Calculated properties

At the r²SCAN level, Ba2Au3InAl4 (P-4m2) shows an electric field gradient V$_{zz}$ at Ba of 4.42 ×10²¹ V/m², a Ba quadrupolar asymmetry parameter η$_Q$ of 0.45, a magnitude of e²qQ/h at the Ba site of 25.2 MHz, a frequency of the uppermost Ba NQR line of 13.0 MHz, an electric field gradient V$_{zz}$ at In of -12.9 ×10²¹ V/m² and an In quadrupolar asymmetry parameter η$_Q$ of 0.00. According to r²SCAN, LaCuSnS$_3$ (P2$_1$/m, No. 11) has a centre of gravity of the occupied Sn 5s states with respect to the top of the valence band of -6.00 eV, a n(Sn 5p) per atom summed over filled states of 1.5, a n(S 3p) per atom summed over filled states of 4.7 and a centre of gravity of the occupied S 3p states with respect to the top of the valence band of -3.28 eV. At the r2SCAN+rVV10 level, Tl$_2$Ac$_2$HfS$_6$ (C2/m, No. 12) shows a CBM effective mass of 0.63 m_e. At the r²SCAN level, LaY$_2$Mg$_3$Rh$_2$Pt (Amm2, No. 38) shows a total DOS at the Fermi energy calculated with SOC of 0.57 per eV per atom and a binding energy per atom relative to free atoms (SOC included) of 4.40 eV per atom. According to r²SCAN, GdAl$_3$C$_3$ (P6$_3$/mmc, No. 194) has a calculated insulating-spin bandgap of 0.58 eV. According to r2SCAN+rVV10, Cd$_2$Ge$_2$As$_3$P (C2, No. 5) has a ∂E$_g$/∂p of 87.8 meV/GPa, a calculated volume deformation potential of the band gap a$_V$ of -5.89 eV, a calculated direct band gap deformation potential ∂E$_g$,dir/∂ln V of -5.89 eV and a bulk modulus of 67.0 GPa. At the r²SCAN level, LaRh$_2$B$_2$ (I4/mmm, No. 139) shows an electric field gradient V$_{zz}$ at B of 0.71 ×10²¹ V/m², a B quadrupolar asymmetry parameter η$_Q$ of 0.00, a magnitude of e²qQ/h at the B site of 0.701 MHz and a frequency of the uppermost B NQR line of 0.350 MHz. At the r²SCAN level, Mg3Zr2TaN6 (C2/m) shows a bulk modulus B$_0$ of 203 GPa. At the r2SCAN+rVV10 level, Na$_2$BaSiS$_4$ (I$\bar{4}$2m, No. 121) shows a d$_{NN}$(Si–S) of 2.14 Å, a d$_{NN}$(Na–S) of 2.70 Å and a d$_{NN}$(Ba–S) of 3.26 Å. According to r²SCAN, Cs6Bi4O9 (P-1) has a C24 of -0.6 GPa, a C25 of -0.3 GPa, a C26 of -0.4 GPa, a C34 of 3.4 GPa, a C35 of 2.6 GPa and a C36 of -0.6 GPa. According to r²SCAN, Y$_2$Pt$_4$Al$_3$Sn (P$\bar{4}$m2, No. 115) has an optical absorption per unit volume of a small spherical particle in water between 400 and 700 nm of 23 μm²/μm³ and an optical absorption per unit volume of a small spherical particle in water between 700 and 1350 nm of 5.5 μm²/μm³. At the r²SCAN level, Cu$_3$Ag (Cmmm, No. 65) shows a mean atomic volume of 13.0 Å³/atom. At the r²SCAN level, BaSrAu4 (P6/mmm) shows a mean Bader effective charge Q$_B$ of Ba of 1.38 e, a mean Bader effective charge Q$_B$ of Sr of 1.46 e and a mean Bader effective charge Q$_B$ of Au of -0.71 e. According to r2SCAN+U shifted to the HSE06 gap, BaV(SO$_4$)$_2$ (R$\bar{3}$, No. 148) has a real part of the refractive index at 589 nm with the electric field perpendicular to c of 1.72 and a c-axis refractive index at 589 nm of 1.69. At the r2SCAN+rVV10 level, ScSnSe3 (Cmc21) shows a density of states at the Fermi level of 0.18 per eV per atom. According to r²SCAN, Rb$_2$K$_6$Hg$_3$O (C2/m, No. 12) has a ρλ along the worst axis of 59.3 ×10⁻¹⁶ Ω m².